Simulation summary

With DFT-PBE, we obtain for ordered SrHf₀.₅Zr₀.₅O₃ (R3m) a theoretical density of 6.239 g/cc, an a-axis length of 5.873 Å and a cell parameter along the c axis of 14.46 Å.

Calculations on In6AlGaTe8 (Amm2) with DFT-r2SCAN yield a theoretical density of 5.680 g/cc, a ⟨d_NN⟩ of 2.841 Å, an a-axis length of 12.25 Å, a lattice parameter b of 12.32 Å, a cell parameter along the c axis of 7.002 Å and an avg. distance from Ga to its 4 NNs of 2.660 Å.

With DFT-PBEsol, we obtain for ordered Si₀.₇₅Ge₀.₂₅O₂ (P4̄m2) a theoretical density of 2.191 g/cc, a ⟨d_NN⟩ of 1.619 Å, an a-axis length of 5.337 Å, a cell parameter along the c axis of 7.582 Å, an avg. distance from Si to its 4 NNs of 1.612 Å and an avg. distance from Ge to its 4 NNs of 1.711 Å.

Calculations on ScAlB2N4 (Pm) with DFT-PBEsol yield a theoretical density of 3.650 g/cc, a ⟨d_NN⟩ of 1.653 Å, an a-axis length of 4.431 Å, a lattice parameter b of 2.870 Å, a cell parameter along the c axis of 5.356 Å and a conventional-cell β of 92.24 deg.

With DFT (LDA), we obtain for BaSr₂Ti₃O₉ (P3̄m1) a theoretical density of 5.652 g/cc, a ⟨d_NN⟩ of 2.099 Å, an a-axis length of 5.501 Å, a cell parameter along the c axis of 6.729 Å, an avg. distance from Ba to its 12 NNs of 2.764 Å and an avg. distance from Sr to its 12 NNs of 2.742 Å.

Calculations on Y₄SbAsS₃ (P6̄m2) with DFT-PBEsol yield a theoretical density of 4.737 g/cc, a ⟨d_NN⟩ of 2.756 Å, an a-axis length of 8.211 Å, a cell parameter along the c axis of 3.894 Å, an avg. distance from As to its 6 NNs of 3.038 Å and an avg. distance from Sb to its 6 NNs of 3.097 Å.

With DFT-PBE, we obtain for ordered InGa₀.₅Al₀.₅Se₂S (P1) a theoretical density of 5.134 g/cc, a ⟨d_NN⟩ of 2.512 Å, an a-axis length of 6.599 Å, a lattice parameter b of 6.623 Å, a cell parameter along the c axis of 7.052 Å and an avg. distance from Se to its 4 NNs of 2.694 Å.

With DFT-PBE, we obtain for LuSc₃Au₄Sn₄ (P4̄3m) a theoretical density of 9.290 g/cc, a ⟨d_NN⟩ of 2.824 Å, an a-axis length of 6.551 Å, an avg. distance from Sc to its 4 NNs of 2.824 Å and an avg. distance from Lu to its 4 NNs of 2.874 Å.

Calculations on ordered Zn₀.₅Cd₀.₅Te (P4̄m2) with DFT-PBEsol yield a theoretical density of 5.782 g/cc, a ⟨d_NN⟩ of 2.688 Å, an avg. distance from Zn to its 4 NNs of 2.651 Å and an avg. distance from Cd to its 4 NNs of 2.799 Å.

Calculations on ordered Cd₀.₅Zn₀.₅Sn₀.₇₅Ge₀.₂₅O₃ (R3) with DFT-PBEsol yield a theoretical density of 6.867 g/cc, a ⟨d_NN⟩ of 2.016 Å, an a-axis length of 5.333 Å, a cell parameter along the c axis of 28.75 Å, an avg. distance from Sn to its 6 NNs of 2.083 Å and an avg. distance from Ge to its 6 NNs of 1.950 Å.

Calculations on In2AlGaO6 (R3) with DFT (LDA) yield a theoretical density of 6.610 g/cc, a ⟨d_NN⟩ of 1.960 Å, an a-axis length of 5.194 Å, a cell parameter along the c axis of 13.62 Å, an avg. distance from Al to its 6 NNs of 1.933 Å and an avg. distance from Ga to its 6 NNs of 2.015 Å.

Calculations on ordered Ba₁.₅Sr₀.₅OI₂ (Cm) with DFT-PBE yield a theoretical density of 4.710 g/cc, a ⟨d_NN⟩ of 2.897 Å, an a-axis length of 15.58 Å, a lattice parameter b of 6.816 Å, a cell parameter along the c axis of 7.788 Å and a conventional-cell β of 117.6 deg.

Calculations on ScIn₂N₃ (Immm) with DFT-r2SCAN yield a theoretical density of 7.121 g/cc, a ⟨d_NN⟩ of 2.285 Å, an a-axis length of 3.269 Å, a lattice parameter b of 4.651 Å, a cell parameter along the c axis of 9.712 Å and an avg. distance from Sc to its 6 NNs of 2.287 Å.

With DFT-PBE, we obtain for InGaTeSe (P2/m) a theoretical density of 6.116 g/cc, a ⟨d_NN⟩ of 2.915 Å, an a-axis length of 7.214 Å, a lattice parameter b of 4.241 Å, a cell parameter along the c axis of 10.41 Å and a conventional-cell β of 90.53 deg.

With DFT-PBEsol, we obtain for ordered Ta₀.₅Nb₀.₅AsP (Cm) a theoretical density of 8.073 g/cc, a ⟨d_NN⟩ of 2.514 Å, an a-axis length of 9.097 Å, a lattice parameter b of 3.310 Å, a cell parameter along the c axis of 13.37 Å and a conventional-cell β of 96.95 deg.

With DFT-PBE, we obtain for ordered ZnSi₀.₅Ge₀.₅N₂ (P2₁) a theoretical density of 5.089 g/cc, a ⟨d_NN⟩ of 1.837 Å, an a-axis length of 5.413 Å, a lattice parameter b of 6.353 Å, a cell parameter along the c axis of 5.459 Å and a conventional-cell β of 91.82 deg.

Calculations on ZnCdNi4O8 (F-43m) with DFT (LDA) yield a theoretical density of 6.464 g/cc, a ⟨d_NN⟩ of 1.933 Å, an a-axis length of 8.220 Å, an avg. distance from Cd to its 4 NNs of 2.082 Å and an avg. distance from Zn to its 4 NNs of 1.976 Å.

Calculations on ordered Mg₀.₅Hg₀.₅O (C2) with DFT-PBEsol yield a theoretical density of 7.393 g/cc, a ⟨d_NN⟩ of 2.049 Å and an avg. distance from Hg to its 4 NNs of 2.252 Å.

Calculations on YGaSc3InN6 (Cm) with DFT-PBEsol yield a theoretical density of 5.814 g/cc, a ⟨d_NN⟩ of 2.191 Å, an a-axis length of 16.41 Å, a lattice parameter b of 3.199 Å, a cell parameter along the c axis of 5.619 Å and a conventional-cell β of 107.6 deg.

With DFT-PBE, we obtain for ordered HfGe₁.₅Si₀.₅N₄ (Pm) a theoretical density of 6.161 g/cc, a ⟨d_NN⟩ of 1.853 Å, an a-axis length of 8.256 Å, a lattice parameter b of 3.183 Å, a cell parameter along the c axis of 8.276 Å and a conventional-cell β of 117.6 deg.

With DFT-PBEsol, we obtain for ordered Al₀.₂₅In₀.₇₅P₀.₅As₀.₂₅Sb₀.₂₅ (Cm) a theoretical density of 4.864 g/cc, a ⟨d_NN⟩ of 2.512 Å, an a-axis length of 14.67 Å, a lattice parameter b of 8.467 Å, a cell parameter along the c axis of 8.470 Å and a conventional-cell β of 125.1 deg.

With DFT-r2SCAN, we obtain for Al₅InP₂As₃Sb (P1) a theoretical density of 3.815 g/cc, a ⟨d_NN⟩ of 2.444 Å, an a-axis length of 6.686 Å, a lattice parameter b of 7.028 Å, a cell parameter along the c axis of 7.037 Å and an avg. distance from Al to its 4 NNs of 2.472 Å.

Calculations on ordered Mg₀.₅Zn₀.₅GeO₂ (Cmmm) with DFT-PBE yield a theoretical density of 5.188 g/cc, a ⟨d_NN⟩ of 2.171 Å, an a-axis length of 6.351 Å, a lattice parameter b of 9.466 Å, a cell parameter along the c axis of 3.183 Å and an avg. distance from Mg to its 6 NNs of 2.246 Å.

With DFT-PBEsol, we obtain for Ga₂LuAlO₆ (R3) a theoretical density of 7.083 g/cc, a ⟨d_NN⟩ of 1.941 Å, an a-axis length of 5.091 Å, a cell parameter along the c axis of 13.70 Å and an avg. distance from Al to its 6 NNs of 1.935 Å.